DFT results

We ran TASK on an O vacancy near the interface of amorphous Al2O3 on amorphous In3GaZn2O8 (0.4 Å into the amorphous Al2O3 from interface 2, at a site bonded to 2 Al + 2 Zn) (remark: one site in one model; shallow levels aren't counted; a lower structure may be missing) and found that its stable charge across the gap of amorphous In3GaZn2O8 is 2 e. We ran TASK on near-interfacial H_i defect in an a-HfO₂/a-In₃GaZn₂O₈ stack (depth of 0.8 Å in amorphous In₃GaZn₂O₈ from interface 2, 1 O neighbor(s) in charge state +1, 1 In neighbor(s) in charge state -1) (remark: one site in one model; shallow levels aren't counted) and found that its stable charge across the gap of amorphous In3GaZn2O8 is 1 e.